Computed values

Crystal, Symmetry, System, Method, Remark, Result
CaAuBi2, I4/mmm, "(100) surface, 9.4 Å film", DFT (r2SCAN), -, vacuum work function 3.9 eV
Y3PdAg2, P4/mmm, -, r²SCAN+SOC, -, ΔE_f -0.5 eV per atom
MgZn2S3, Imm2, "(010) surface, 17.4 Å film", hybrid DFT (HSE06), -, VBM depth below vacuum 7.1 eV
La6CO5, "C2/m, no. 12", -, hybrid DFT (HSE06), doubtful: it includes the strain energy of another functional's geometry, ΔE_f -2.5 eV per atom